Calculated properties

Calculations on ScTiFe2O6 (R3) with DFT-r2SCAN (remark: not the ground state; doubtful: it includes the strain energy of another functional's geometry) yield an energy of mixing from TiFeO3 and ScFeO3 in the R32 structure of -25.71 meV/atom. With DFT-PBE, we obtain for a neutral Ge vacancy (V_Ge) (site 5 of 5) in SnGe5 (P3m1) (cell size N_atoms = 24) a mean outward shift of the defect site's first shell of neighbours of -0.292 Å and a largest shift of a host atom of 0.317 Å. Calculations on AgNiIn(100) (I4mm) (6.3 Å thick layer) with DFT (LDA) yield a calculated band gap of 0.00 eV. Calculations on a neutral O vacancy (V_O) (site 4 of 5) in Pb2TiHfO6 (Pmm2) (pure-element reservoirs, 30-atom supercell) with DFT (LDA) yield a formation energy of 5.17 eV. Calculations on V substituting for Ti in anatase TiO2 (I41/amd) (under +0.75% of biaxial strain in the (001) plane, 25% V) with DFT-r2SCAN yield a net spin moment of the cell of 1 μB and a largest spin moment on one atom of 0.762 μB. With DFT-PBEsol, we obtain for TaRe2 (I4/mmm) a lattice constant a of 3.150 Å, a lattice constant c of 9.398 Å, a density of 19.70 g/cm³, a mean distance to the nearest neighbour of 2.718 Å and a shortest distance between two atoms of 2.718 Å. With DFT-PBEsol, we obtain for ZrSiO4(110) (F-43m) (11.7 Å thick layer) an ionization energy of 5.53 eV. Calculations on RhCoAl2 (P4/mmm) with WC yield a calculated band gap of 0.00 eV.